First-principles data

Pd₈Ge₂Si in C2/m
functional: r²SCAN
smallest principal value of the phonon-limited resistivity tensor at 300 K: 13.12 μΩ·cm